DFT results

Formula; Space group; System; lab value; Theory; Remark; Result
L21 NbRu2Al; -; point defect Si_{Al}, 1 of 8 replaced; -; DFT (r2SCAN); -; "lattice constant a 6.142 Å; mean distance from the doped site to its 8 nearest neighbours 2.636 Å; change in volume per atom -0.600 %"
Ta8Ru; I4/mmm; (110) surface, 20.7 Å film; -; DFT (r2SCAN); -; density of states within about 0.2 eV of the Fermi level 0.924 states/eV per atom
PdCuAgAu5; C2/c, monoclinic; -; -; PET-OMAD-S (machine-learned potential); -; "shear modulus (Hill average) 32.18 GPa; Young's modulus (Hill average) 90.48 GPa; highest zone-centre vibration of the computed cell 202.2 cm⁻¹; energy of mixing from PdCuAu6 and PdCuAg6 in the I4/mmm structure -10.38 meV/atom; Poisson's ratio (Hill average) 0.406; longitudinal speed of sound in a polycrystal 3.508 km/s"
CaGa4O7; C2/c, monoclinic; point defect S_{O} (site 1 of 4), 1 of 14 replaced; -; MACE-MPA-0 (machine-learned potential); -; substitution energy 3.19 eV
V4Nb2MoWTe16; Amm2; -; -; hybrid DFT (HSE06); -; calculated band gap 0.00 eV
NiRhF6; P312, trigonal; -; -; hybrid DFT (HSE06); doubtful; calculated band gap 1.75 eV
MgNiZn11; P-1, triclinic; -; -; DFT (LDA); doubtful: the k-mesh, or the interpolation on it, may be too coarse; density of states within about 0.4 eV of the Fermi level 0.293 states/eV per atom
CaHg2; P6/mmm; (11-20) surface, 12.2 Å film; -; hybrid DFT (HSE06); doubtful; density of states within about 0.2 eV of the Fermi level 0.509 states/eV per atom
Sn2S2SeTe; Pm; sheet, 2 layers; -; v2-sregTM; -; calculated band gap 0.00 eV
MgCd5Y8Ag2; I4/mmm, tetragonal; -; -; SG4; -; density of states within about 0.4 eV of the Fermi level 0.926 states/eV per atom
TiMo3S6Te2; P1, triclinic; point defect V_{Mo}^0 (site 3 of 3), 24-atom host supercell, chemical potentials taken from the elemental phases; -; HSE06+D3(BJ); doubtful: it includes the strain energy of another functional's geometry; formation energy 6.80 eV
Ca2InGaN2; P4mm, tetragonal; point defect Y_{Ca} (site 1 of 2), 1 of 8 replaced; -; DFT (PBEsol); -; substitution energy -1.58 eV
RhPtCuAl; F-43m; -; -; hybrid DFT (HSE06); -; density of states within about 0.4 eV of the Fermi level 0.247 states/eV per atom
Pt3Pd5; R-3m, rhombohedral; point defect Ni_{Pd} (site 3 of 3), 1 of 20 replaced; -; DFT (PBEsol); -; "density of states within about 0.4 eV of the Fermi level 1.606 states/eV per atom; spin polarisation near the Fermi level -7.56 %; net spin moment of the cell 4.305 μB; largest spin moment on one atom 0.933 μB"
Ti2WCo3Al2Ge; Pm, monoclinic; -; -; DFT (PBEsol); -; density of states within about 0.4 eV of the Fermi level 0.773 states/eV per atom
In3Al5P8; R3m, rhombohedral; point defect Al_{i}^0, 48-atom host supercell, chemical potentials taken from the elemental phases; -; DFT (PBEsol); -; formation energy 2.84 eV
FePt2; I4/mmm; (001) surface, 17.0 Å film; -; MS-B86bl; -; net magnetic moment 1.27 μB per atom
Sc15Mo3N16F2; P-1, triclinic; two dopants in close proximity; -; DFT (LDA); doubtful: it includes the strain energy of another functional's geometry; interaction energy of the pair (negative for attraction) 0.575 eV
CdHg5Te6; P3m1; -; -; B1WC; -; calculated gap between filled and empty levels 0.000 eV
SnSi2Ge3; C2221, orthorhombic; -; -; DFT (r2SCAN); -; elastic Debye temperature 389.1 K
(100)-oriented Hf3ZnGa3 surface; C2/m, monoclinic; slab thickness = 9.5 Å; -; DFT (r2SCAN); -; calculated band gap 0.00 eV
CsCl-type RhIn; Pm-3m; Mn substituting for Rh, 1 in 16; -; DFT (r2SCAN); -; density of states within about 0.4 eV of the Fermi level 0.408 states/eV per atom
Cu2Al; -; (001) surface slab, roughly 11 Å in thickness, outermost Al sites occupied by Sn; -; DFT (PBEsol); -; "mean distance to the nearest neighbour 2.534 Å; height between the outermost atoms 10.22 Å; distance from a replaced site to the nearest atom of the rest of the film 2.657 Å"
MnCr3Co4Ge4; C2/m, monoclinic; -; -; PBEsol+DMFT; -; "largest lasting moment of a d shell in the paramagnet 3.194 μB; largest instantaneous moment of a d shell 3.423 μB"
CsPbBr3; Cmcm, orthorhombic; -; CsPbBr3 (Pnma): Young's modulus = 15.8 GPa; PET-MAD-S 1.6 (machine-learned potential); -; "shear modulus (Hill average) 7.11 GPa; Young's modulus (Hill average) 18.76 GPa; Poisson's ratio (Hill average) 0.319; longitudinal speed of sound in a polycrystal 2.322 km/s; transverse speed of sound in a polycrystal 1.198 km/s; elastic Debye temperature 117.9 K"
SrPtTeO6; P312; (11-20) surface, 10.5 Å film; -; DFT (LDA); -; ionization potential 6.05 eV
LaRuSi2; P21/m; Au substituting for Ru, 1 in 8; -; DFT (PBEsol); -; substitution energy 0.85 eV
Mn2FePtNiPd7; Cm; -; -; r²SCAN+rVV10; -; net magnetic moment 1.23 μB per atom
FeCo3B4; Pm, monoclinic; point defect Cu_{Co} (site 1 of 3), 1 of 12 replaced; -; DFT (r2SCAN); -; "density of states within about 0.4 eV of the Fermi level 0.369 states/eV per atom; spin polarisation near the Fermi level -15.37 %; net spin moment of the cell 3.641 μB; largest spin moment on one atom 1.623 μB"
Ge3Si; P21/m, monoclinic; -; -; HSEsol; -; calculated smallest direct gap 0.744 eV
Ga3Al2PSb4; R3m; (11-20) surface, 6.4 Å film; -; AM05; -; ionization potential 4.74 eV
NaIrS2; P-3m1; (10-10) surface, 9.4 Å film; -; vdW-DF3-opt2; -; surface energy 1.02 J/m²